TiSiO4 [P2] (-1.5% uniaxial strain along [001]) was studied in PBEsol+U, where its calculated minimum direct energy gap equals 4.304 eV.

Within r2SCAN, ordered Mg0.75Cd0.25O [Pm-3m] (+2% biaxial strain in the (001) plane) is found to have a calculated minimum direct energy gap of 3.645 eV.